We ran GGA-PBEsol on cubic CdTe (+1.5% uniaxial strain parallel to [110]) and found that its total energy per atom referenced to zero strain is 0.941 meV atom⁻¹ and its uniaxial stress (tension positive) is 0.588 GPa.

When triclinic Ag4S3O3 (space group No. 1) is calculated with r2SCAN meta-GGA, the average bond length from S to its 2 closest atoms is 2.360 angstrom.

We ran DFT-LDA on tetragonal ordered Sn0.1Si0.9 (space group No. 82) and found that its volume per atom is 20.8 A^3/atom.

We ran r2SCAN meta-GGA on rocksalt TiC (space group No. 225) (+1% uniaxial strain parallel to [111]) and found that its electronic density of states near the Fermi level (within about 0.2 eV) is 0.130 states/eV per atom, its total energy per atom referenced to zero strain is 1.324 meV atom⁻¹ and its uniaxial stress (tension positive) is 4.355 GPa.

When trigonal calcium platinum tungsten oxide CaPtWO6 (space group No. 149) is calculated with r2SCAN meta-GGA, the volume per atom is 13.0 A^3/atom.

When tetragonal Pd-Au-In compound Pd2AuIn (space group No. 123) is calculated with r2SCAN meta-GGA, the lowest Γ-point phonon frequency excluding acoustic modes (imaginary reported as negative) is 95.82 cm-1.

We ran HSE06 hybrid DFT on monoclinic SrLi2GeS2Se2 (space group No. 5) (-2% isotropic strain within the (001) plane) and found that its calculated band-gap energy is 2.63 eV.

When trigonal sodium indium tin fluoride NaInSnF6 (space group No. 149) ((0001) in-plane biaxial strain of +1%, no out-of-plane cell relaxation) is calculated with GGA-PBEsol, the total energy per atom referenced to zero strain is 0.745 meV atom⁻¹ and the average of the two in-plane principal stresses (tension taken as positive) is 0.645 GPa.

We ran GGA-PBEsol on rhombohedral potassium rhodium selenide KRhSe2 (space group No. 160) and found that its reciprocal of the direction-averaged inverse hole effective mass is 1.296 m₀, its G_H is 29.26 GPa, its Hill-averaged Young's modulus is 75.12 GPa, its elastic constant C11 is 115.5 GPa and its elastic constant C12 is 44.96 GPa.

When orthorhombic B4AlSb3As2 (space group No. 44) is calculated with HSE06 hybrid DFT, the formation energy per atom is 0.23 eV per atom.

When trigonal radium strontium selenide RaSr2Se3 (space group No. 164) (+2% isotropic strain within the (11-20) plane) is calculated with HSE06 hybrid DFT, the calculated band-gap energy is 2.98 eV.

When rhombohedral zirconium nitride Zr3N2 (space group No. 166) (at a pressure of 3 GPa) is calculated with vdW-DF-cx, the calculated band-gap energy is 0.00 eV.

When cubic Rh-Ni compound RhNi7 (space group No. 225) is calculated with rSCAN, the electronic density of states near the Fermi level (within about 0.2 eV) is 1.238 states/eV per atom, the spin polarization near the Fermi level is -74.77 % and the largest atomic spin magnetic moment is 0.835 μB.

When tetragonal Ga2Al2B3Sb7 (space group No. 119) is calculated with PET-OMAD-S (machine-learned potential), the formation energy per atom is 0.22 eV per atom.

When C2F4 (space group P21/c) is calculated with HSE06+BSE, the binding energy E_bind of the lowest momentum-direct exciton is 4.019 eV and the energy of the lowest optically active exciton is 4.167 eV.

When cubic B4AsP3 (space group No. 215) is calculated with r2SCAN meta-GGA, the volume per atom is 12.1 A^3/atom.

When monoclinic calcium lutetium lithium sulfide CaLuLiS3 (space group No. 12) is calculated with GAM (remark: doubtful: it includes the strain energy of another functional's geometry), the formation energy per atom is -1.55 eV per atom.

When orthorhombic HgO (+2% isotropic strain within the (001) plane) is calculated with EV93, the calculated band-gap energy is 1.53 eV. In the lab, unstrained HgO (montroydite, Pnma) shows a band gap of 1.9 eV.

When Na7BiO6 (space group R3) is calculated with MACE-MPA-0 (machine-learned potential), the elastic constant C44 is 35.06 GPa, the Hill-averaged Poisson ratio is 0.312, the longitudinal sound velocity v_l (polycrystalline) is 4.785 km/s, the transverse acoustic velocity v_T in polycrystalline form is 2.500 km/s and the θ_D from the mean sound velocity is 342.0 K.

We ran HSE06 hybrid DFT on tetragonal Ta-Ni compound TaNi (space group No. 123) and found that its electronic density of states near the Fermi level (within about 0.2 eV) is 0.675 states/eV per atom and its avg. Fermi velocity v_F is 5.793 10⁵ m/s.

We ran GGA-PBEsol on orthorhombic ordered Sc0.625In0.375N (space group No. 47) and found that its bulk modulus K is 199 GPa.

When CdZn3S2Se2 (space group R3m) is calculated with GGA-PBEsol, the bulk modulus K is 65 GPa.

When rhombohedral zirconium sulfide ZrS2 (space group No. 166) (+3% isotropic strain within the (0001) plane) is calculated with HSE06+D3(BJ), the calculated band-gap energy is 1.65 eV. Experiment gives unstrained ZrS2 (phase not stated) a band gap of 1.68 eV (single crystal, 298 K, indirect, E perpendicular to c, optical transmission).

We ran r2SCAN meta-GGA on tetragonal calcium cobalt manganese germanide CaCoMnGe2 (space group No. 119) (+0.5% isotropic strain within the (001) plane) and found that its electronic density of states near the Fermi level (within about 0.2 eV) is 0.686 states/eV per atom, its spin polarization near the Fermi level is -26.05 %, its largest atomic spin magnetic moment is 3.601 μB, its total energy per atom referenced to zero strain is 2.894 meV atom⁻¹ and its average of the two in-plane principal stresses (tension taken as positive) is 1.843 GPa.

We ran MACE-MPA-0 (machine-learned potential) on M-type LuTaO4 (space group No. 15) and found that its formation energy per atom is -3.46 eV per atom.

When rhombohedral calcium manganese fluoride CaMnF6 (space group No. 148) ((0001) in-plane biaxial strain of +1.5%, no out-of-plane cell relaxation) is calculated with SevenNet-l3i5 (machine-learned potential) (remark: without LO-TO splitting), the highest optical phonon frequency at Γ is 597 cm-1.

We ran HISS on Zn6HfO8 (space group Fm-3m) and found that its lowest Γ-point phonon frequency excluding acoustic modes (imaginary reported as negative) is 37.28 cm-1.

We ran LAK on tetragonal W-Co-In compound WCo3In2 (space group No. 123) (remark: doubtful: it includes the strain energy of another functional's geometry) and found that its formation energy per atom is 0.49 eV per atom.

When CdGa4As4Se (space group R3m) is calculated with M08-SO, the calculated band-gap energy is 2.65 eV.

We ran r2SCAN meta-GGA on trigonal BaRhO6I (space group No. 149) (applied [11-20]–[0001] shear of +2.25%) and found that its average nearest-neighbor distance ⟨d_NN⟩ is 2.008 angstrom, its shortest I–neighbor distance in the first coordination shell is 1.912 angstrom and its distance from iodine to the furthest atom in its first coordination sphere is 1.914 angstrom.

When trigonal hafnium tin sulfide HfSnS4 (space group No. 156) (+3% uniaxial strain parallel to [1-100]) is calculated with PET-OMat-S+D3(BJ) (machine-learned potential), the volume per atom is 22.7 A^3/atom.

When orthorhombic strontium copper oxide SrCu2O3 (space group No. 65) is calculated with r2SCAN meta-GGA, the electronic density of states near the Fermi level (within about 0.4 eV) is 0.296 states/eV per atom.